First-principles data

According to WC, Y4Te3S4 (space group C2/m) has a computed band gap of 1.42 eV.
According to PBEsol, Al4SiGe3P4 (space group Cm) has a computed band gap of 0.58 eV.
At the DD-RSH-CAM level, AgMg2AlTe4 (space group #121) (at a pressure of 1.5 GPa) shows a computed band gap of 3.20 eV.
At the DD-r2SCANH level, CsRbSn2O3 (space group #166) (at a pressure of 1.5 GPa) shows a computed band gap of 2.30 eV.
According to HSE12, ordered In0.5Al0.5S (space group #15) has a computed band gap of 1.01 eV.
According to PBEsol, HfZrRu2Sn2 (space group #115) has a computed band gap of 0.00 eV.
In the lab, unstrained ZrIr2 (Laves, Fd-3m) shows a band gap of 0 eV (a metal, no gap). According to OFR2, ZrIr2 (space group #65) (in the TiIr2 lattice) has a computed band gap of 0.00 eV.
At the PBEsol level, FeAuF6 (space group R-3) (on the lattice of RuAuF6) shows a computed band gap of 0.26 eV.
At the HSE06 level, BaAg2GeSSe3 (space group P1) (-1% uniaxial strain along [100]) shows a computed band gap of 1.21 eV.
According to PBEsol+D3+SOC, Ba2Mg (space group #139) (in the Ba2Al lattice) has a computed band gap of 0.00 eV.
According to HSE06, MgZnNa2F6 (space group #225) has a computed band gap of 7.21 eV.
At the HISS level, CdRhNiPb (space group #216) shows a computed band gap of 0.00 eV.